| Crystal | Case | Method | Remark | Result |
|---|---|---|---|---|
| an O vacancy with added 2 H near the interface of SiO2 on the polar faces of GaN | 0.7 Å into the amorphous SiO2 from interface 1, the Ga face, (0001), of GaN against SiO2 | TASK | one site in one model; the same calculation in HSE06 missed its lab check | Fermi level position above the GaN VBM where the stable charge state changes between +2 and 0 1.10 eV |
| N_O defect near the Al2O3-on-GaN(0001) interface | interface 1, GaN (0001) (Ga face)/amorphous Al2O3, d = 4.7 Å into the Al2O3, site bonded to 3 Al atoms | r2SCAN | one site in one model; the same calculation in HSE06 missed its lab check | Fermi level position above the GaN VBM where the stable charge state changes between 0 and -1 0.56 eV |
| a Ga dangling bond (backed by three N) with added SH near the interface of Si3N4 on the polar faces of GaN | 0.6 Å into the GaN from interface 1, the Ga face, (0001), of GaN against Si3N4 | r2SCAN | one site in one model; a metastable level in HSE06; the glass itself may hold the carrier; a lower structure may be missing; a nearby site is lower; a lower state of another sort isn't counted; the same calculation in HSE06 missed its lab check | Fermi level position above the GaN VBM where the stable charge state changes between +1 and 0 0.45 eV |